DFT results

An In atom (bonded to 6 O; to 5 O without the defect; 2.88 Å from the defect) at interstitial H (charge -1; as a hydroxyl; nearest metals Zn at 2.4 Å, Zn at 2.6 Å, In at 2.8 Å, In at 2.8 Å and In at 2.9 Å) in InGaZnO4 in the amorphous phase was studied in LAK on r2SCAN geometries (remark: such values missed their lab check, which had only other elements; a learned potential made the glass; it may ionize in a larger cell; metals trap two of the electrons, and in HSE06 such forms are almost never as stable as charge +1; the sign means little, as η is near 1), where its quadrupole coupling constant C_Q of ¹¹⁵In equals 259 MHz.